Computed values

Formula  Case  Method  Remark  NQCC C_Q for Ga-71 [MHz]  Asymmetry ηQ of the quadrupole coupling tensor
a-InGaO (In:Ga = 1:5)  Ga atom (bonded to 4 O; 3.86 Å from the defect) at an O vacancy (charge 0; the missing O was bonded to 3 Ga; nearest metals Ga at 1.9 Å, Ga at 2.2 Å, Ga at 2.4 Å, Ga at 2.6 Å and Ga at 3.9 Å)  r²SCAN  such values missed their lab check; a learned potential made the glass  20.9  0.40